Formula	System	Method	Remark	kB T² d ln k/dT for the reaction from the adsorbed state at 250 °C [eV]	lg(k/s⁻¹) for the reaction starting from the adsorbed state, 250 °C	log10 of the reverse rate constant in s⁻¹ at 250 °C	log10 of the reactive sticking probability at 250 °C
methylated amorphous SiO2 (a model of SiOCH), with 2.8 Si-CH3 and 1.4 OH per nm²	reaction O-H* + SiMe3(NEt2) → O-SiMe3* + HNEt2 (SiMe3(NEt2) = (diethylamino)trimethylsilane), 1.45 nm² cell, gas at 10 Pa	transition-state theory on rev-vdW-DF2//r2SCAN+rVV10	this method missed its lab check on sticking probabilities; one patch of a glass that a learned potential made; the slab may have a lower form	0.53	6.5	0.9	-5.5